Calculated properties

Compound; Space group; Method; ⟨d⟩ from the O site to its 3 NNs [Å]
monoclinic FeO5TeV2; Cm, #8; rVV10; 1.997